a free-standing (001) film of 6 cation layers cut from polar orthorhombic (Pca21) Hf0.5Zr0.5O2, polar axis c, Hf and Zr in alternate planes, with 1 × (F⁻ added on the positive face and H⁺ added on the negative face) per 26 Å² cell by r²SCAN+rVV10 (remark: not checked against measurements; sensitive to the arrangement of H) -> vacuum level at the polarization's positive face minus that at its negative face -0.02 eV
a free-standing (101) film of 8 cation layers cut from polar orthorhombic (Pca21) ZrO2, polar axis c, with 5 H2O taken up on each face per 37 Å² cell by LDA on r²SCAN+rVV10 geometries (remark: not checked against measurements; it may have no barrier to the lower form; some molecules are loosely bound and turn easily; sensitive to the arrangement of H; only metastable) -> vacuum level at the polarization's positive face minus that at its negative face -3.46 eV
a free-standing (101) film of 6 cation layers cut from polar orthorhombic (Pmn21) HfO2, indexed on a 3.4 × 5.1 × 3.8 Å cell, 1×2 cell, with 1 × (O²⁻ added on the positive face and O²⁻ taken off on the negative face) per 52 Å² cell by LDA on r²SCAN+rVV10 geometries (remark: not checked against measurements; it may have no barrier to the lower form; only metastable) -> vacuum level at the polarization's positive face minus that at its negative face 0.48 eV